[r²SCAN+rVV10] PtI2Cl2 [No. 65]: distance to the next valence band = 0.64 eV
[r²SCAN+rVV10] CsCuPuS3 [Cmcm]: shear modulus = 23.1 GPa, Young's modulus = 57.5 GPa, Poisson ratio = 0.24, density = 5.75 g/cm³, hydrostatic bulk modulus = 35.4 GPa, universal anisotropy index = 0.93
[DFT-r2SCAN] VP4 [No. 15]: nearest neighbours (P–P) = 2.19 Å, nearest neighbours (V–P) = 2.42 Å
[DFT-r2SCAN] Au2Pt5Mg [No. 139]: states at the Fermi level per eV per atom of its element (Pt 5d) = 1.15, states at the Fermi level per eV per atom of its element (Au 5d) = 0.24
[DFT-r2SCAN] CoNi4Rh2Ir [P2/m]: log moment slope with log volume = 1.03, hydrostatic bulk modulus = 239 GPa
[DFT-r2SCAN] Au2IrRuLa6 [No. 14]: mean Bader charge (La) = 1.24 e, mean Bader charge (Ru) = -1.84 e, mean Bader charge (Ir) = -1.99 e, mean Bader charge (Au) = -1.79 e
[DFT-r2SCAN] Sc4O [Pm-3m]: nearest neighbours (Sc–O) = 2.28 Å, nearest neighbours (Sc–Sc) = 3.23 Å
[DFT-r2SCAN] C36 Zn2Nb: permittivity at 633 nm (ε1) = -0.82, permittivity at 633 nm (ε2) = 20
[DFT-r2SCAN] WV2Ti [No. 225]: states at the Fermi level = 0.93 per eV per atom
[DFT-HSE06] VPrO3 [No. 14] (remark: 4f moments left out): sizes of the largest moments within atomic spheres (V) = 1.50 μB [observed: ordered moment 1.36 μB (monoclinic P21/b, single crystal, for V, low temperature, neutron diffraction)]
[r²SCAN+U] ULiCsCl6 [No. 149]: mean electron effective mass = 35.00 electron masses
[DFT-r2SCAN] Pd4Ni5 [No. 139]: site moments (Pd) = 0.28 μB
[DFT-r2SCAN] Zn2Au9Ca3 [No. 71]: formation energy = -0.6 eV per atom
[r²SCAN+U] Al2FeO4 [No. 1]: nearest neighbours (Al–O) = 1.81 Å, nearest neighbours (Fe–O) = 1.96 Å
[DFT-r2SCAN] MoVTa [No. 129]: absorption of a small sphere in water (400 to 700 nm) = 11 μm²/μm³, absorption of a small sphere in water (700 to 1350 nm) = 4.1 μm²/μm³
[DFT-r2SCAN] CaSiP2O8 [No. 12]: hole mass (at 10° from [101]) = 33 m_e, hole mass (across that direction) = 1.2 m_e